First-principles data

When a two-atom system of uncharged Te and Ba in free space (lowest electronic state found, relative to the separated-atom limit) is calculated with scalar-relativistic r2SCAN (remark: not checked against measurements), the interaction energy ΔE_int at 2.4 Å is -1.840 eV and the interaction energy ΔE_int at 2.6 Å is -3.339 eV.